Ru(0001) with 1 ML of H in fcc sites, N atom (bonded to 3 Ru of the surface) of adsorbed atomic N, adsorbed at an areal density of 0.99/nm² / r2SCAN+rVV10 (remark: at best metastable, as a reacted form is lower; a bond of the surface opens) / r(N_ads–Ru_surf) 1.95 Å / z coordinate relative to the highest non-hydrogen atom of the slab without adsorbate 1.3 Å